We ran RPBE//rev-vdW-DF2 on the reaction HCOO* → HCO* + O* on Ru(0001) and found that its activation barrier from the adsorbed reactant is 1.13 eV.
We ran optB88-vdW//rev-vdW-DF2 on the reaction MoCp(CO)2(NO)* → MoCp(CO)2* + NO* on Mo(110) precovered with 1.1 (Cp) per nm² (1.75 nm² surface supercell) (remark: the same calculation in rev-vdW-DF2 missed its lab check on clean surfaces' barriers; it may split as it lands; only an estimate, as no saddle converged) and found that its activation barrier from the adsorbed reactant is 0.56 eV.